Formula & Symmetry & Functional & Energy of mixing from InBr3 and AlBr3 in the C2/m structure [meV/atom] \\
\hline
Al1 Br6 In1 & C2 & HSE06+D3 & 5.719 \\